First-principles data

Task: estimate the ωB97X-D3(BJ) result for the transition state of the gas-phase ligand exchange SiH2I2 + SiH2Cl2 → SiH2ClI + SiH2ClI (singlet path).
Answer: Si···I separation in the nascent bond 2.53 Å and Mayer bond order of the developing silicon–iodine bond 0.84